Relaxed structures from a DFT study of interstitial K at the perfect screw dislocation in Si (Fd-3m)

They can include metastable forms and reference structures, such as a clean host or a free molecule. Learned potentials proposed many of the starting structures, and made any amorphous part.

The defect in the dipole's cell (KSi576, charge +1), relaxed in r2SCAN:
577
Lattice="20.3435 -18.8596 1.9249 19.8426 18.8596 -1.9245 0 0 15.3992" pbc="T T T"
Si 28.859 9.858 -0.786
Si 13.279 8.959 -0.703
Si 13.275 6.605 -0.625
Si 26.618 6.751 -0.593
Si 26.627 9.101 -0.632
Si 15.505 9.743 -0.567
Si 15.516 12.091 -0.571
Si 19.96 9.035 -0.476
Si 22.176 9.851 -0.491
Si 22.181 12.208 -0.475
Si 17.725 12.919 -0.476
Si 24.399 13.024 -0.54
Si 17.751 5.865 -0.443
Si 24.409 5.934 -0.429
Si 19.964 6.679 -0.408
Si 17.721 15.275 -0.389
Si 17.773 3.512 -0.292
Si 19.93 16.093 -0.339
Si 22.201 2.76 -0.206
Si 24.399 3.58 -0.241
Si 19.884 18.444 -0.129
Si 15.733 0.355 -0.015
Si 22.28 0.405 -0.02
Si 34.597 3.468 -0.029
Si 13.571 -0.462 0.058
Si 26.667 -0.362 0.059
Si 5.613 0.45 0.058
Si 28.791 0.561 0.307
Si 5.509 2.793 0.316
Si 24.642 -3.505 0.405
Si 13.503 -2.82 0.371
Si 26.867 -2.696 0.541
Si 7.735 3.512 0.585
Si 11.316 -3.701 0.663
Si 7.715 5.885 0.688
Si 29.138 -6.67 0.825
Si 11.296 -6.02 0.754
Si 9.926 6.653 1.043
Si 9.921 9.016 0.959
Si 9.039 -6.648 1.137
Si 31.356 -5.904 1.145
Si 30.005 9.049 1.096
Si 31.346 -3.527 1.21
Si 29.986 6.679 1.182
Si 12.155 9.758 1.174
Si 14.403 5.838 1.349
Si 27.717 6.042 1.342
Si 25.516 9.873 1.323
Si 25.53 12.236 1.343
Si 14.386 12.882 1.316
Si 33.586 -2.814 1.383
Si 6.763 -2.646 1.389
Si 12.206 2.673 1.351
Si 16.623 8.983 1.382
Si 23.295 9.075 1.426
Si 18.838 9.798 1.442
Si 4.547 -3.474 1.497
Si 14.421 3.481 1.504
Si 27.729 3.731 1.517
Si 21.082 5.899 1.531
Si 16.625 6.631 1.453
Si 23.296 6.719 1.491
Si 18.839 12.153 1.452
Si 21.054 12.965 1.466
Si 10.292 -0.548 1.605
Si 33.526 -0.457 1.565
K 31.398 2.49 1.569
Si 21.04 15.318 1.568
Si 35.749 0.339 1.75
Si 18.884 2.721 1.672
Si 25.547 2.796 1.685
Si 21.081 3.543 1.682
Si 2.225 0.414 1.855
Si 12.41 0.351 1.89
Si 18.98 0.372 1.929
Si 25.501 0.432 1.906
Si 35.678 2.691 1.928
Si 16.775 -0.445 1.969
Si 23.332 -0.388 1.959
Si 6.689 -0.324 2.01
Si 19.241 -16.133 2.057
Si 21.431 -15.305 2.13
Si 21.273 -3.551 2.219
Si 16.826 -2.798 2.196
Si 4.402 3.58 2.243
Si 21.362 -12.954 2.298
Si 16.87 -12.246 2.343
Si 19.08 -6.715 2.338
Si 21.3 -5.905 2.349
Si 14.616 -3.602 2.301
Si 23.484 -2.732 2.27
Si 14.634 -13.061 2.43
Si 23.576 -12.146 2.384
Si 16.861 -9.883 2.417
Si 23.567 -9.79 2.428
Si 19.087 -9.072 2.37
Si 14.626 -5.958 2.432
Si 25.786 -6.628 2.51
Si 10.153 -2.765 2.528
Si 25.785 -8.983 2.568
Si 28.033 -3.492 2.578
Si 8.827 2.873 2.636
Si 12.396 -9.098 2.665
Si 12.408 -6.747 2.661
Si 28.023 -5.862 2.692
Si 8.721 0.57 2.922
Si 28.779 0.589 2.881
Si 11.058 5.848 3.038
Si 28.852 9.893 3.023
Si 32.502 -6.75 3.07
Si 7.913 -5.822 3.1
Si 31.103 5.911 3.124
Si 7.939 -3.463 3.179
Si 30.253 -2.774 3.167
Si 11.067 3.483 3.18
Si 13.28 6.632 3.229
Si 13.272 8.993 3.151
Si 26.63 9.11 3.239
Si 34.736 -3.629 3.298
Si 26.619 6.756 3.307
Si 15.5 9.768 3.278
Si 15.5 12.122 3.272
Si 24.399 13.01 3.298
Si 17.748 5.853 3.405
Si 24.405 5.942 3.423
Si 19.961 6.672 3.439
Si 19.96 9.028 3.372
Si 22.176 9.841 3.358
Si 22.181 12.197 3.372
Si 17.717 12.93 3.372
Si 36.94 -2.801 3.458
Si 3.403 -2.716 3.47
Si 15.554 2.689 3.49
Si 28.738 2.869 3.466
Si 17.707 15.285 3.46
Si 19.918 16.101 3.513
Si 36.917 -0.445 3.643
Si 22.2 2.76 3.624
Si 17.765 3.5 3.558
Si 24.394 3.586 3.57
Si 32.59 0.216 3.658
Si 39.121 0.373 3.735
Si 19.864 18.452 3.744
Si 3.262 -0.376 3.777
Si 26.755 -0.341 3.78
Si 15.604 0.347 3.843
Si 13.38 -0.467 3.939
Si 20.093 -0.416 3.883
Si 5.424 0.442 3.876
Si 22.282 0.408 3.871
Si 22.55 -16.095 4.028
Si 18.059 -15.348 3.96
Si 34.719 3.503 3.964
Si 17.944 -3.585 4.134
Si 20.155 -2.768 4.116
Si 30.417 -0.553 4.076
Si 18.011 -13.001 4.234
Si 20.233 -12.186 4.233
Si 13.49 -2.81 4.218
Si 5.503 2.799 4.172
Si 30.789 3.79 4.217
Si 24.697 -12.929 4.311
Si 20.217 -9.83 4.294
Si 22.44 -9.022 4.338
Si 15.744 -6.749 4.341
Si 22.433 -6.664 4.297
Si 17.964 -5.942 4.259
Si 24.63 -3.492 4.254
Si 15.741 -9.112 4.369
Si 24.655 -5.855 4.393
Si 26.853 -2.675 4.373
Si 13.499 -12.288 4.476
Si 26.916 -12.148 4.491
Si 13.514 -9.918 4.531
Si 26.909 -9.795 4.508
Si 11.257 -3.523 4.474
Si 32.715 2.442 4.458
Si 7.679 3.689 4.475
Si 11.256 -5.894 4.585
Si 7.674 6.007 4.554
Si 29.139 -6.689 4.679
Si 29.136 -9.046 4.755
Si 9.926 9.024 4.811
Si 9.923 6.667 4.888
Si 29.963 9.158 4.923
Si 9.028 -6.617 4.967
Si 31.392 -6.029 4.984
Si 31.408 -3.71 5.035
Si 29.942 6.837 5.002
Si 12.155 9.77 5.052
Si 33.645 -2.941 5.241
Si 6.774 -2.683 5.214
Si 12.213 2.643 5.228
Si 14.402 5.825 5.195
Si 27.749 5.933 5.203
Si 16.622 8.983 5.222
Si 25.506 9.896 5.174
Si 25.517 12.246 5.199
Si 14.394 12.865 5.201
Si 4.555 -3.494 5.335
Si 16.624 6.628 5.298
Si 23.289 6.716 5.344
Si 23.294 9.073 5.278
Si 18.839 9.798 5.287
Si 18.842 12.155 5.294
Si 21.06 12.97 5.309
Si 8.704 0.534 5.44
Si 14.426 3.463 5.356
Si 27.6 3.552 5.402
Si 21.078 5.902 5.381
Si 21.05 15.325 5.408
Si 33.765 -0.626 5.475
Si 18.892 2.725 5.519
Si 25.426 2.786 5.539
Si 21.097 3.547 5.529
Si 35.882 0.337 5.615
Si 6.583 -0.361 5.718
Si 25.668 0.443 5.731
Si 16.776 -0.445 5.772
Si 23.448 -0.385 5.802
Si 2.223 0.415 5.753
Si 18.965 0.374 5.755
Si 35.869 2.706 5.83
Si 19.217 -16.133 5.854
Si 21.419 -15.314 5.948
Si 12.304 0.319 5.884
Si 16.822 -2.795 6.035
Si 21.363 -12.962 6.142
Si 14.613 -3.602 6.144
Si 21.281 -3.542 6.073
Si 23.496 -2.726 6.129
Si 4.384 3.579 6.09
Si 16.895 -12.223 6.205
Si 23.579 -12.154 6.232
Si 19.098 -9.06 6.224
Si 19.087 -6.704 6.192
Si 21.307 -5.896 6.201
Si 14.676 -13.03 6.32
Si 16.876 -9.866 6.274
Si 23.564 -9.8 6.276
Si 14.628 -5.955 6.27
Si 8.839 2.756 6.343
Si 25.79 -9.017 6.411
Si 25.78 -6.656 6.353
Si 28 -3.507 6.403
Si 12.383 -9.079 6.484
Si 12.402 -6.724 6.459
Si 28.004 -5.873 6.535
Si 10.164 -2.883 6.521
Si 30.345 -0.568 6.593
Si 30.749 3.798 6.612
Si 10.27 -0.577 6.785
Si 32.655 2.469 6.847
Si 30.25 -2.878 6.876
Si 11.041 5.843 6.881
Si 31.085 6.075 6.884
Si 28.853 9.872 6.912
Si 32.501 -6.737 6.97
Si 7.904 -5.841 6.961
Si 11.037 3.476 7.004
Si 13.279 8.957 6.996
Si 7.913 -3.479 7.058
Si 13.275 6.604 7.074
Si 26.61 6.759 7.113
Si 26.623 9.107 7.069
Si 15.507 9.738 7.131
Si 15.519 12.084 7.126
Si 34.745 -3.654 7.196
Si 19.96 9.035 7.222
Si 22.177 9.851 7.207
Si 22.18 12.208 7.224
Si 17.727 12.916 7.223
Si 24.4 13.024 7.158
Si 36.943 -2.809 7.326
Si 3.422 -2.716 7.309
Si 32.482 0.18 7.256
Si 15.57 2.697 7.345
Si 28.738 2.838 7.345
Si 17.751 5.866 7.255
Si 24.402 5.936 7.272
Si 19.964 6.68 7.29
Si 17.724 15.271 7.309
Si 17.774 3.513 7.406
Si 19.933 16.091 7.36
Si 36.922 -0.456 7.54
Si 22.186 2.76 7.491
Si 24.377 3.583 7.46
Si 3.394 -0.373 7.635
Si 39.107 0.372 7.616
Si 19.89 18.442 7.569
Si 20.073 -0.415 7.712
Si 15.733 0.355 7.684
Si 22.277 0.406 7.681
Si 34.617 3.476 7.714
Si 18.194 -15.341 7.835
Si 13.571 -0.461 7.757
Si 26.676 -0.356 7.763
Si 5.614 0.45 7.756
Si 22.523 -16.091 7.876
Si 17.938 -3.575 7.982
Si 20.148 -2.765 7.963
Si 28.801 0.561 8.031
Si 5.51 2.793 8.013
Si 18.037 -12.997 8.088
Si 20.247 -12.179 8.082
Si 20.226 -9.826 8.144
Si 22.435 -6.666 8.147
Si 17.961 -5.93 8.109
Si 24.641 -3.505 8.106
Si 13.503 -2.819 8.07
Si 24.698 -12.928 8.168
Si 15.745 -9.086 8.217
Si 22.446 -9.021 8.188
Si 15.742 -6.731 8.192
Si 24.657 -5.864 8.24
Si 26.863 -2.692 8.242
Si 13.505 -12.212 8.313
Si 7.735 3.512 8.283
Si 26.91 -12.128 8.389
Si 13.511 -9.853 8.375
Si 26.907 -9.778 8.385
Si 11.317 -3.7 8.362
Si 7.715 5.885 8.387
Si 29.138 -6.673 8.524
Si 11.296 -6.018 8.453
Si 29.141 -9.036 8.607
Si 9.926 6.651 8.743
Si 9.921 9.014 8.659
Si 9.035 -6.638 8.834
Si 31.356 -5.908 8.844
Si 29.993 9.084 8.801
Si 31.353 -3.533 8.91
Si 29.973 6.73 8.887
Si 12.156 9.756 8.874
Si 14.404 5.838 9.049
Si 27.713 6.051 9.044
Si 25.513 9.879 9.024
Si 25.528 12.24 9.044
Si 14.392 12.867 9.017
Si 33.602 -2.843 9.082
Si 6.763 -2.647 9.087
Si 12.207 2.673 9.051
Si 16.624 8.984 9.083
Si 23.293 9.077 9.126
Si 18.839 9.797 9.142
Si 4.546 -3.474 9.195
Si 14.423 3.481 9.204
Si 27.68 3.738 9.22
Si 21.079 5.901 9.231
Si 16.626 6.631 9.154
Si 23.291 6.721 9.192
Si 18.84 12.152 9.152
Si 21.054 12.964 9.166
Si 10.292 -0.547 9.303
Si 33.54 -0.5 9.259
Si 21.041 15.317 9.269
Si 35.753 0.335 9.446
Si 18.881 2.723 9.373
Si 25.515 2.801 9.386
Si 21.075 3.544 9.384
Si 2.23 0.414 9.554
Si 12.41 0.351 9.589
Si 18.98 0.373 9.629
Si 25.499 0.434 9.606
Si 35.734 2.692 9.623
Si 19.26 -16.134 9.748
Si 16.775 -0.443 9.669
Si 23.333 -0.388 9.658
Si 6.689 -0.325 9.709
Si 21.444 -15.304 9.824
Si 21.272 -3.55 9.919
Si 16.827 -2.796 9.895
Si 4.405 3.579 9.943
Si 21.366 -12.953 9.997
Si 16.877 -12.24 10.044
Si 19.082 -6.712 10.038
Si 21.301 -5.904 10.049
Si 14.616 -3.599 10.001
Si 23.483 -2.731 9.97
Si 14.645 -13.053 10.139
Si 23.579 -12.145 10.083
Si 16.866 -9.879 10.118
Si 23.569 -9.79 10.127
Si 19.09 -9.069 10.07
Si 14.626 -5.953 10.132
Si 25.787 -6.628 10.209
Si 10.153 -2.764 10.227
Si 25.786 -8.983 10.267
Si 28.034 -3.493 10.276
Si 8.825 2.872 10.336
Si 12.393 -9.088 10.368
Si 12.408 -6.739 10.362
Si 28.023 -5.863 10.39
Si 8.72 0.57 10.622
Si 28.791 0.58 10.558
Si 11.058 5.848 10.738
Si 28.845 9.91 10.731
Si 32.504 -6.754 10.77
Si 7.912 -5.817 10.8
Si 31.106 5.935 10.787
Si 7.939 -3.46 10.879
Si 30.255 -2.779 10.863
Si 11.067 3.482 10.88
Si 13.28 6.631 10.93
Si 13.272 8.993 10.851
Si 26.625 9.117 10.94
Si 34.746 -3.65 10.996
Si 26.613 6.764 11.004
Si 15.501 9.767 10.982
Si 15.5 12.121 10.978
Si 24.399 13.011 11
Si 28.746 2.853 11.099
Si 17.748 5.854 11.106
Si 24.401 5.945 11.123
Si 19.961 6.672 11.14
Si 19.959 9.028 11.074
Si 22.176 9.841 11.06
Si 22.181 12.197 11.074
Si 17.717 12.929 11.074
Si 36.944 -2.807 11.157
Si 3.404 -2.716 11.17
Si 15.555 2.689 11.191
Si 17.707 15.284 11.162
Si 19.918 16.101 11.215
Si 36.927 -0.451 11.335
Si 32.587 0.192 11.292
Si 22.191 2.76 11.327
Si 17.766 3.5 11.261
Si 24.38 3.589 11.273
Si 39.128 0.37 11.433
Si 19.862 18.451 11.446
Si 3.262 -0.376 11.479
Si 26.768 -0.34 11.472
Si 15.604 0.348 11.544
Si 13.381 -0.465 11.639
Si 20.093 -0.416 11.583
Si 5.424 0.441 11.577
Si 22.281 0.408 11.57
Si 34.764 3.515 11.622
Si 22.556 -16.096 11.726
Si 18.098 -15.348 11.655
Si 30.825 3.75 11.67
Si 17.944 -3.584 11.834
Si 20.155 -2.767 11.816
Si 30.421 -0.554 11.757
Si 18.022 -13.001 11.931
Si 20.239 -12.184 11.932
Si 13.49 -2.808 11.918
Si 32.743 2.437 11.903
Si 5.502 2.798 11.874
Si 24.698 -12.93 12.011
Si 20.221 -9.828 11.993
Si 22.443 -9.021 12.038
Si 15.746 -6.745 12.04
Si 22.434 -6.664 11.996
Si 17.965 -5.939 11.959
Si 24.631 -3.493 11.952
Si 15.743 -9.106 12.067
Si 24.656 -5.855 12.092
Si 26.852 -2.673 12.068
Si 13.504 -12.274 12.166
Si 26.917 -12.148 12.191
Si 13.517 -9.908 12.23
Si 26.909 -9.795 12.208
Si 11.257 -3.519 12.174
Si 7.678 3.689 12.176
Si 11.255 -5.89 12.286
Si 7.674 6.006 12.255
Si 29.139 -6.691 12.377
Si 29.136 -9.047 12.454
Si 9.926 9.024 12.511
Si 9.923 6.667 12.589
Si 29.965 9.156 12.619
Si 9.025 -6.604 12.672
Si 31.392 -6.032 12.683
Si 31.409 -3.714 12.731
Si 29.947 6.834 12.679
Si 12.155 9.771 12.752
Si 33.648 -2.954 12.931
Si 6.774 -2.684 12.916
Si 12.213 2.643 12.928
Si 14.402 5.825 12.896
Si 27.754 5.934 12.888
Si 16.622 8.983 12.925
Si 25.505 9.897 12.878
Si 25.516 12.247 12.901
Si 14.39 12.874 12.905
Si 4.554 -3.494 13.036
Si 27.613 3.551 13.044
Si 16.624 6.628 13
Si 23.29 6.717 13.046
Si 23.294 9.074 12.981
Si 18.839 9.799 12.989
Si 18.842 12.156 12.996
Si 21.059 12.97 13.011
Si 33.775 -0.639 13.112
Si 8.704 0.533 13.141
Si 14.425 3.463 13.057
Si 21.078 5.901 13.083
Si 21.049 15.325 13.11
Si 18.893 2.725 13.223
Si 25.438 2.787 13.229
Si 21.098 3.547 13.235
Si 35.884 0.332 13.3
Si 6.583 -0.361 13.419
Si 25.672 0.442 13.419
Si 16.776 -0.444 13.472
Si 23.451 -0.384 13.5
Si 2.221 0.414 13.455
Si 18.965 0.373 13.456
Si 35.876 2.701 13.504
Si 19.234 -16.135 13.555
Si 12.304 0.319 13.584
Si 21.429 -15.314 13.65
Si 16.823 -2.794 13.736
Si 21.365 -12.962 13.843
Si 14.613 -3.601 13.844
Si 21.282 -3.541 13.772
Si 23.497 -2.726 13.827
Si 4.382 3.578 13.794
Si 16.899 -12.221 13.898
Si 23.581 -12.154 13.932
Si 19.1 -9.058 13.922
Si 19.089 -6.703 13.891
Si 21.308 -5.896 13.9
Si 14.681 -13.026 14.005
Si 16.879 -9.864 13.971
Si 23.565 -9.799 13.976
Si 14.628 -5.954 13.97
Si 8.838 2.756 14.043
Si 25.791 -9.017 14.111
Si 25.781 -6.656 14.053
Si 28.002 -3.506 14.097
Si 30.762 3.769 14.083
Si 12.383 -9.076 14.181
Si 12.402 -6.721 14.159
Si 28.005 -5.872 14.233
Si 10.164 -2.882 14.222
Si 30.351 -0.568 14.271
Si 32.712 2.453 14.277
Si 10.27 -0.576 14.486
Si 31.086 6.029 14.547
Si 30.252 -2.876 14.571
Si 11.04 5.843 14.581
Si 32.5 -6.736 14.67
Si 7.904 -5.839 14.668
Si 11.036 3.477 14.704
Si 7.913 -3.477 14.762
Si 34.737 -3.64 14.9
Si 32.507 0.182 14.884
Si 36.939 -2.805 15.026
Si 3.422 -2.716 15.01
Si 15.569 2.696 15.045
Si 28.755 2.844 14.986
Si 36.913 -0.452 15.236
Si 3.393 -0.373 15.336
Si 39.1 0.373 15.316
Si 20.075 -0.415 15.411
Si 18.198 -15.341 15.53
Si 22.521 -16.092 15.583
Si 17.938 -3.576 15.681
Si 20.149 -2.765 15.662
Si 18.035 -12.999 15.785
Si 20.246 -12.179 15.782
Si 20.225 -9.827 15.843
Si 22.435 -6.666 15.847
Si 17.961 -5.932 15.808
Si 24.697 -12.928 15.869
Si 15.745 -9.09 15.914
Si 22.445 -9.021 15.887
Si 15.741 -6.733 15.89
Si 24.658 -5.864 15.939
Si 13.502 -12.22 15.999
Si 26.909 -12.127 16.089
Si 13.511 -9.859 16.069
Si 26.907 -9.777 16.085
Si 29.141 -9.034 16.306
